{"compound": "In2PBi", "space_group": "I-42d", "method": "PET-OMat-S+D3(BJ) (machine-learned potential)", "formation enthalpy [eV atom⁻¹]": -0.01}
{"compound": "HfPtSe2Te2", "space_group": "Cm", "system": "ultrathin sheet, thickness 1 layer", "method": "BEEF-vdW", "formation enthalpy [eV atom⁻¹]": -0.63}